Formula  Space group  Case  Method  Force from third-order IFCs as % of that from second-order IFCs at classical thermal displacements  Four-phonon percentage of the total scattering rate of heat-carrying phonons  Percentage contribution of tunneling to thermal conductivity
Co  Fm-3m  at 600 K  r2SCAN meta-GGA  22  30  1
chalcopyrite-ordered In₀.₅Ga₀.₅As  -  at 600 K  r²SCAN+rVV10  24  18  2
monoclinic SrTiO₃  No. 11  at 600 K  r2SCAN meta-GGA  21  22  16
cubic Mg₆MnS₈  No. 225  at 300 K  r2SCAN meta-GGA  18  9  9